DFT results

Within vdW-DF, ScInAlGaO6 [R3] ((0001) plane strained biaxially by -2.25%) is found to have an effective mass of electrons of 0.37 mₑ.
Within rev-vdW-DF2, AlBN2 [Pmma] (pressure: 4.5 GPa) is found to have an effective mass of electrons of 0.51 mₑ.
ZrSi5N8 [Pm] was studied in GFN1-xTB (tight binding) (remark: doubtful), where its effective mass of electrons equals 4.71 mₑ.
GaAl3As4 [Pm] was studied in DFT (PBE), where its effective mass of electrons equals 0.10 mₑ.
Within DFT (PBE), ScInGa2O6 [R3] (under uniaxial strain of -2.4% in the [1-100] direction) is found to have an effective mass of electrons of 0.31 mₑ.
ZnGa2Se4 [I-4] (in the CdGa2Se4 lattice) was studied in GLLB-SC, where its effective mass of electrons equals 0.16 mₑ.
Within DFT-LDA, γ-SnF2 [P4_12_12] (under uniaxial strain of +1.5% in the [001] direction) is found to have an effective mass of electrons of 0.64 mₑ.
Ba2Zr2N3F3 [P-4m2] was studied in DFT (PBE), where its effective mass of electrons equals 0.54 mₑ.